the gas-phase dissociative ionization e⁻ + Al(OH)(Me-amd)2 → Al(OH)(Me-amd) + Me-amd⁺ (rearranged) + 2 e⁻ (Me-amd: N,N'-dimethylacetamidinato) was studied in B2GP-PLYP-D3(BJ)//ωB97X-D3(BJ) (remark: not checked against measurements), where its thermodynamic threshold (T = 0 K) equals 12.95 eV.

the gas-phase ion-pair formation e⁻ + MgCl(NHtBu) → MgCl⁻ + NHtBu⁺ (rearranged) + e⁻ was studied in CCSD(T)//ωB97X-D3(BJ) (remark: not checked against measurements), where its thermodynamic threshold (T = 0 K) equals 6.84 eV.

Within PBE0-D3(BJ)//ωB97X-D3(BJ), the gas-phase dissociative ionization e⁻ + Si(NH2)(NMe2)3 → Si(NH2)(NMe2)2 + NMe2⁺ (rearranged) + 2 e⁻ (remark: not checked against measurements) is found to have a thermodynamic threshold (T = 0 K) of 9.89 eV.

Within B2GP-PLYP-D3(BJ)//ωB97X-D3(BJ), the gas-phase ion-pair formation e⁻ + Rh(NMe2)3 → Rh(NMe2)2⁻ + NMe2⁺ (rearranged) + e⁻ (remark: not checked against measurements; a ground state's spin is unsure) is found to have a thermodynamic threshold (T = 0 K) of 7.61 eV.

Within r2SCAN-D4//ωB97X-D3(BJ), the gas-phase dissociative ionization e⁻ + Cu(nacnac)(CNMe) → Cu(nacnac) + CNMe⁺ + 2 e⁻ (CNMe: methyl isocyanide, nacnac: N,N'-dimethyl-2,4-pentanediiminato) (remark: not checked against measurements) is found to have a thermodynamic threshold (T = 0 K) of 12.91 eV.

the gas-phase dissociative electron attachment e⁻ + ScCl2(NHtBu) → ScCl(NHtBu) + Cl⁻ was studied in CCSD(T)//ωB97X-D3(BJ) (remark: not checked against measurements), where its thermodynamic threshold (T = 0 K) equals 1.91 eV.

the gas-phase dissociative ionization e⁻ + MnCp(CO)2(NCMe) → MnCp(CO)(NCMe) + CO⁺ + 2 e⁻ (NCMe: acetonitrile) was studied in B2GP-PLYP-D3(BJ)//ωB97X-D3(BJ) (remark: not checked against measurements; the double hybrid and the other functionals disagree; a ground state's spin is unsure; spin-contaminated), where its thermodynamic threshold (T = 0 K) equals 17.11 eV.

the gas-phase dissociative ionization e⁻ + MgCl(NEtMe) → MgCl + NEtMe⁺ (rearranged) + 2 e⁻ was studied in CCSD(T)//ωB97X-D3(BJ) (remark: not checked against measurements), where its thermodynamic threshold (T = 0 K) equals 8.25 eV.

the gas-phase ion-pair formation e⁻ + RuH(hfac)(CO)2 → RuH(CO)2⁺ + hfac⁻ + e⁻ (hfac: hexafluoroacetylacetonato) was studied in B2GP-PLYP-D3(BJ)//ωB97X-D3(BJ) (remark: not checked against measurements), where its thermodynamic threshold (T = 0 K) equals 8.40 eV.

Within PBE0-D3(BJ)//ωB97X-D3(BJ), the gas-phase ion-pair formation e⁻ + PH(NEt2)2 → P(NEt2)2⁺ + H⁻ + e⁻ (remark: not checked against measurements) is found to have a thermodynamic threshold (T = 0 K) of 7.78 eV.

Within CCSD(T)//ωB97X-D3(BJ), the gas-phase dissociative electron attachment e⁻ + Al(CH2tBu)Cl2 → AlCl2⁻ + CH2tBu (remark: not checked against measurements) is found to have a thermodynamic threshold (T = 0 K) of 1.11 eV.

Within r2SCAN-D4//ωB97X-D3(BJ), the gas-phase dissociative electron attachment e⁻ + NbPhF4 → NbF4⁻ + Ph (remark: not checked against measurements) is found to have a thermodynamic threshold (T = 0 K) of 1.48 eV.

Within PBE0-D3(BJ)//ωB97X-D3(BJ), the gas-phase dissociative ionization e⁻ + Ti(NHtBu)(OMe)3 → Ti(NHtBu)(OMe)2 + OCH3⁺ (rearranged) + 2 e⁻ (remark: not checked against measurements) is found to have a thermodynamic threshold (T = 0 K) of 11.27 eV.

Within PBE0-D3(BJ)//ωB97X-D3(BJ), the gas-phase dissociative electron attachment e⁻ + InMe2(iPr-amd) → InMe(iPr-amd) + CH3⁻ (iPr-amd: N,N'-diisopropylacetamidinato) (remark: not checked against measurements) is found to have a thermodynamic threshold (T = 0 K) of 2.78 eV.

the ScCl2⁻ + NiPr2 channel of dissociative attachment to ScCl2(NiPr2) in the gas phase was studied in r2SCAN-D4//ωB97X-D3(BJ) (remark: not checked against measurements), where its thermodynamic threshold (T = 0 K) equals 2.48 eV.

Within ωB97M-V//ωB97X-D3(BJ), the gas-phase dissociative ionization e⁻ + PtCpMe3 → PtCpMe2 + CH3⁺ + 2 e⁻ (remark: not checked against measurements) is found to have a thermodynamic threshold (T = 0 K) of 11.94 eV.

Within B2GP-PLYP-D3(BJ)//ωB97X-D3(BJ), the gas-phase dissociative ionization e⁻ + Zr(NMe2)(OH) → Zr(OH) + NMe2⁺ (rearranged) + 2 e⁻ (remark: not checked against measurements; a ground state's spin is unsure; spin-contaminated) is found to have a thermodynamic threshold (T = 0 K) of 9.55 eV.

the gas-phase dissociative ionization e⁻ + Cu(nacnac)(C2H4) → Cu(C2H4)⁺ + nacnac + 2 e⁻ (nacnac: N,N'-dimethyl-2,4-pentanediiminato) was studied in PBE0-D3(BJ)//ωB97X-D3(BJ) (remark: not checked against measurements), where its thermodynamic threshold (T = 0 K) equals 10.52 eV.

Within CCSD(T)//ωB97X-D3(BJ), the gas-phase dissociative electron attachment e⁻ + NbCl4(SMe) → NbCl4 + SMe⁻ (remark: not checked against measurements; some of this molecule's thresholds have a large triples correction) is found to have a thermodynamic threshold (T = 0 K) of 0.36 eV.

the gas-phase dissociative ionization e⁻ + NbCl4(OiPr) → NbCl4⁺ + OiPr + 2 e⁻ was studied in ωB97M-V//ωB97X-D3(BJ) (remark: not checked against measurements), where its thermodynamic threshold (T = 0 K) equals 11.18 eV.

the gas-phase dissociative electron attachment e⁻ + MnCp(CO)2(PF3) → Mn(CO)2(PF3) + Cp⁻ was studied in PBE0-D3(BJ)//ωB97X-D3(BJ) (remark: not checked against measurements; the double hybrid and the other functionals disagree), where its thermodynamic threshold (T = 0 K) equals 2.77 eV.

the gas-phase dissociative ionization e⁻ + WF6(thf) → WF5(thf) + F⁺ + 2 e⁻ (thf: tetrahydrofuran) was studied in ωB97M-V//ωB97X-D3(BJ) (remark: not checked against measurements), where its thermodynamic threshold (T = 0 K) equals 21.11 eV.

the gas-phase ion-pair formation e⁻ + Cu(acac)(PMe3) → Cu(acac)⁻ + PMe3⁺ + e⁻ (acac: acetylacetonato) was studied in B2GP-PLYP-D3(BJ)//ωB97X-D3(BJ) (remark: not checked against measurements), where its thermodynamic threshold (T = 0 K) equals 9.36 eV.

the gas-phase dissociative ionization e⁻ + Sc(OH)(OEt)2 → Sc(OH)(OEt)⁺ + OEt + 2 e⁻ was studied in r2SCAN-D4//ωB97X-D3(BJ) (remark: not checked against measurements; a structure keeps a stray imaginary mode), where its thermodynamic threshold (T = 0 K) equals 10.35 eV.

the gas-phase dissociative electron attachment e⁻ + Ge(hmds)2 → Ge(hmds) + hmds⁻ (hmds: bis(trimethylsilyl)amido) was studied in B2GP-PLYP-D3(BJ)//ωB97X-D3(BJ) (remark: not checked against measurements), where its thermodynamic threshold (T = 0 K) equals 1.09 eV.

the gas-phase channel e⁻ + TiCl4·C5H5N → TiCl3·C5H5N⁺ + Cl + 2 e⁻ (py: pyridine) was studied in ωB97M-V//ωB97X-D3(BJ) (remark: not checked against measurements), where its thermodynamic threshold (T = 0 K) equals 9.94 eV.

the gas-phase dissociative electron attachment e⁻ + Hf(OMe)4(thf) → Hf(OMe)3(thf) + OCH3⁻ (thf: tetrahydrofuran) was studied in ωB97M-V//ωB97X-D3(BJ) (remark: not checked against measurements), where its thermodynamic threshold (T = 0 K) equals 3.65 eV.

the gas-phase dissociative electron attachment e⁻ + Ti(NCO)(NMe2)3 → Ti(NMe2)3⁻ + NCO was studied in B2GP-PLYP-D3(BJ)//ωB97X-D3(BJ) (remark: not checked against measurements; a ground state's spin is unsure), where its thermodynamic threshold (T = 0 K) equals 5.37 eV.

Within B2GP-PLYP-D3(BJ)//ωB97X-D3(BJ), the gas-phase dissociative electron attachment e⁻ + NbCl5(OMe2) → NbCl4(OMe2)⁻ + Cl (remark: not checked against measurements) is found to have a thermodynamic threshold (T = 0 K) of 0.88 eV.

Within CCSD(T)//ωB97X-D3(BJ), the gas-phase dissociative ionization e⁻ + C2F5CH=CH2 → C2F5⁺ + C2H3 + 2 e⁻ (parent molecule: 3,3,4,4,4-pentafluoro-1-butene) is found to have a thermodynamic threshold (T = 0 K) of 13.83 eV.

Within CCSD(T)//ωB97X-D3(BJ), the gas-phase dissociative electron attachment e⁻ + TaMeCl4 → TaMeCl3⁻ + Cl (remark: not checked against measurements; a ground state's spin is unsure) is found to have a thermodynamic threshold (T = 0 K) of 2.44 eV.

Within r2SCAN-D4//ωB97X-D3(BJ), dissociative electron attachment to gas-phase AsCl2(NiPr2) forming NiPr2⁻ and AsCl2 (remark: not checked against measurements) is found to have a thermodynamic threshold (T = 0 K) of 1.63 eV.